DFT (r2SCAN) run on tetragonal Y4ScPt3 (I4/mcm) finished: magnetic moment = 0.0 μ_B/atom
the RPA on the rivals' mixture (on r2SCAN's orbitals) run on TaNbO5 (Cm) finished: ΔE_RPA relative to the competing phase mixture = 22 meV atom⁻¹
DFT (r2SCAN) run on ZrGe (Pnma), (110) surface finished: surface energy σ = 1.5 J/m2
DFT (r2SCAN) run on N-wollastonite (YSiO2N) (C2/c) finished: modulus of rigidity = 70 GPa, tensile modulus = 178 GPa